When cubic Mn3SnN (space group Pm-3m) (at the lattice parameters of Mn3GaN) is calculated with PBEsol, the magnetization M is 0.43 μ_B/atom. Experiment gives unstrained Mn3SnN (perovskite, Pm-3m) a saturation moment per atom of 0.396 μB (ferromagnetic, per Mn atom). We ran r2SCAN on NiAl3O6 (space group Pc) and found that its magnetization M is 0.10 μ_B/atom. We ran r2SCAN on rhombohedral Tl5VF8 (space group R-3m) and found that its magnetization M is 0.14 μ_B/atom. We ran PBE on trigonal MgMn5S3Se3 (space group P3m1) and found that its magnetization M is 2.08 μ_B/atom. We ran PBE on cubic FeCo (space group Pm-3m) (at the lattice parameters of BeCo) and found that its magnetization M is 2.00 μ_B/atom. In the lab, unstrained FeCo (CsCl type (B2), Pm-3m) shows a saturation moment per atom of 2.35 μB (atomically ordered). We ran r2SCAN on SrLa2NiO5 (space group I4/mcm) and found that its magnetization M is 0.22 μ_B/atom. We ran r2SCAN on cubic FeF3 (iron trifluoride) (space group Pm-3m) ((001) plane strained biaxially by +0.8%) and found that its magnetization M is 1.25 μ_B/atom. When cubic CoTiF6 (space group Fm-3m) ((001) plane strained biaxially by -1.5%) is calculated with PBEsol (remark: not the ground state), the magnetization M is 0.38 μ_B/atom. We ran WC on CoAg2Cu (space group Pmm2) (+3% biaxial strain in the (001) plane) and found that its magnetization M is 0.41 μ_B/atom. We ran PBE on tetragonal PdFeCo3Ni3 (space group P4mm) and found that its magnetization M is 1.26 μ_B/atom. We ran PBEsol on rhombohedral Mo6NiSe8 (space group R-3) and found that its magnetization M is 0.02 μ_B/atom. When TiVO4 (space group Cmmm) (+0.75% biaxial strain in the (100) plane) is calculated with PBE, the magnetization M is 0.17 μ_B/atom.